Computed values

amorphous InGaZnO4 with 6.9 OH per nm², W atom (in C8H18N2W; bonded to 2 N, and to 2 O of the surface) of the adsorbed product of the step O-H* + O-W(NtBu)2(NMe2)* → (O)2W(NtBu)2* + HNMe2 (earlier: W(NtBu)2(NMe2)2 binds at O-H and loses NMe2 as HNMe2), coverage 0.86 per nm²
functional: r2SCAN ΔSCF on r2SCAN+rVV10 geometries
remark: its lab check passed, but had no case like this; one small patch, and a learned potential made the glass; the surface is metastable, as it has a lower form; its calibration, in a metal, may not carry over; the product may have lower forms; less sure for a transition metal in a compound
binding energy E_b of the tungsten 4f7/2 level with respect to the vacuum level of the surface without adsorbates (calibrated to one measured line): 38.62 eV